| Compound | Symmetry | Case | Functional | Remark | Result |
|---|---|---|---|---|---|
| HoScCl6 | F222 | - | r2SCAN+rVV10 | - | enthalpy of formation -2.58 eV atom⁻¹ |
| KInCl2 | Cmcm | (010) surface | r2SCAN+rVV10 | - | E_surf 0.18 J/m² |
| Hf3In2N2 | R-3m | - | r²SCAN | - | density 11.49 g cm⁻³; energy relative to the most stable decomposition products 98 meV per atom; cohesive energy 5.90 eV atom⁻¹; density of states at the Fermi level 0.51 per eV per atom |
| WMoSi3 | P4/nmm | - | r²SCAN | - | enthalpy of formation -0.37 eV atom⁻¹ |
| F6NiZn | P42nm | - | r2SCAN+rVV10 | - | calculated bandgap 1.90 eV |
| Ga-doped Ge with a doping level of 10^19.9 cm⁻³ and a growth temperature of 850 °C | - | - | HSE with exchange set by host (25% Si, 33% Ge) | - | log10 of the hole concentration in cm⁻³ 19.90; acceptor energy level 0.00983 eV |
| H2N–Si(O)–NH–Si–OH dimer on a +1% strained surface | - | - | Quantum ESPRESSO (PBE, equivalent core) | - | core-level shift (CLS) of N 1s 0.30 eV; Si 2p XPS shift of the left-hand atom 1.86 eV |
| CuTe2Y | Pnma | - | r²SCAN | - | net magnetic moment μ 0.00 μ_B/atom |
| C15 LaRu2 | Fd-3m | - | GGA-PBEsol | - | net magnetic moment μ 0.00 μ_B/atom |
| BiCl3 (bismuth chloride) | R-3 | - | HSE06+D3 | - | net magnetic moment μ 0.00 μ_B/atom |
| BaSc2Se4 | Pnma | - | r2SCAN+rVV10 | - | mean atomic volume 25.6 Å^3/atom |
| Si(111) terminated with 2/3 Cl and 1/3 NC under +2% strain | - | - | Our DFT code (r2SCAN) | - | ionization energy I 6.78 eV; vacuum level relative to the conduction band minimum 6.17 eV |
| vacancy (CN = 4 site) neighboring Ti and Sc (HfO2 host, Δμ(O) = −4.5 eV) | - | - | VASP (PBEsol, Makov-Payne) | Fermi level 2 eV below the conduction edge | ΔE_f 1.67 eV |
| F7InPb | P21 | - | r2SCAN+rVV10 | - | net magnetic moment μ 0.00 μ_B/atom |
| As2BaNiRu | P4/nmm | (001)-oriented surface, spin-restricted | r2SCAN+rVV10 | - | E_surf 0.88 J/m² |
| GaIn3Sb4 at −2% strain | - | - | VASP (HSE06, coarse mesh) | - | second-order radiative rate coefficient B 1.07 10⁻¹⁰ cm³/s; direct electron Auger coefficient Cn (log10) -26.71 cm⁶/s; height of the lowest side valley (X or L) 0.174 eV |
| Lu4Pd3 | I4/mmm | - | r²SCAN | - | density 11.23 g cm⁻³; energy relative to the most stable decomposition products 40 meV per atom; cohesive energy 5.02 eV atom⁻¹; density of states at the Fermi level 0.67 per eV per atom |
| C3CaCsN3 | Fm-3m | - | HSE | - | calculated bandgap 6.67 eV |
| Cu2O, doped with 10^15 cm⁻³ N, grown at 780 °C with anion share 0 | - | - | VASP (PBEsol with hybrid band edges) | - | log10 of the hole concentration in cm⁻³ 16.59; log₁₀(compensating charge density/cm⁻³) 18.36 |
| InLaPd | P-62m | (11-21)-oriented surface | RPBE | on the LaPd side of (11−21), nearest to Pd | E_a(N2(g) dissociative adsorption, RPBE) 1.28 eV; RPBE transition-state energy for N2 dissociation 1.28 eV |
| Al2As4Ca3 | C2/c | - | r²SCAN | - | net magnetic moment μ 0.00 μ_B/atom |
| INa3O4W | P63mc | - | r²SCAN | - | density 3.76 g cm⁻³; energy relative to the most stable decomposition products 31 meV per atom; cohesive energy 4.76 eV atom⁻¹ |
| Be12HgS13 | R3 | - | r²SCAN | - | position of the strongest Raman peak above 50 cm⁻¹ 345 cm-1; Raman efficiency of the most intense line above 50 cm⁻¹ 99.2 10⁻⁹ per cm and steradian; total Raman scattering efficiency above 50 cm⁻¹ (excluding LO modes) 522.7 10⁻⁹ per cm and steradian; integrated intensity of the strongest Raman mode normalized to the total spectral area 19 %; highest zone-centre vibrational wavenumber excluding the longitudinal-optical (LO) shift 621 cm-1 |
| SiO2 with the GME topology at 250 K and 1 bar | - | unary CF4 adsorption | Our DFT code (PBE-D4) | - | −ΔH_ads 25.1 kJ/mol; activation barrier for intracrystalline diffusion 2.24 RT |
| BaPbTeO6 | P312 | - | r2SCAN+rVV10 | - | net magnetic moment μ 0.00 μ_B/atom |
| Au on the Pd(100) seed (−2% strain, 0.3 ML/s deposition at 330 K) | - | - | PBE barriers and bonds in kinetic Monte Carlo | - | log10 of the number of islands per cm² 12.62; uncoated seed fraction at a nominal thickness of 1 ML 4.87 % |
| Co3NiB4 | Pm | - | r²SCAN | - | enthalpy of formation -0.28 eV atom⁻¹ |
| La5Pb3Se | P63/mcm | (10-11)-oriented surface | GGA-PBE | - | E_surf 0.82 J/m² |
| LaCuGa | Pnma | - | GGA-PBEsol | - | mean atomic volume 20.0 Å^3/atom |
| CsPt2Si2 | I4/mmm | - | r²SCAN | - | mean atomic volume 25.0 Å^3/atom |
| Hf2P2SZr | P-3m1 | - | the learned potential PET-MAD, at its own relaxed structure and not DFT's | - | volume from machine-learning force field relaxation without DFT refinement 18.10 Å^3/atom; energy of formation from structural optimisation using only a machine-learning force field -1.462 eV atom⁻¹; distance to the convex hull for the structure optimised solely with a machine-learnt potential 118 meV per atom |
| Nb-doped WS2 (10^20.7 cm⁻³) grown at 650 °C with an anion share of 0.75 | - | - | VASP (PBEsol) | - | log10 of the hole concentration in cm⁻³ 20.70; acceptor energy level 0.110 eV; supersaturation Δμ 0.0610 eV |